Crystal & Method & Remark & Surface exchange barrier [eV] \\
\hline
a single W adatom on Nb(100) & r²SCAN+rVV10 & this method missed its lab check on barriers & 1.823 \\
single ruthenium adatom on one pseudomorphic layer of Ru on Ta(110) & PBEsol & not checked against measurements; the adatom is partly embedded, or the surface buckles under it; the clean slab's structure differs between functionals; the added element's arrangement is assumed & 0.486 \\
Pd_1 on Mo(211) & r²SCAN+rVV10 & this method missed its lab check on barriers; the program warned about an electronic state; the slab's magnetism may be an artefact & 1.706 \\
isolated Ta(ads) on biaxially strained Au(111) (ε = −1.5%, compressive) & PBEsol & not checked against measurements; the adatom is metastable, as it's lower once it enters or rearranges the surface & 0.224 \\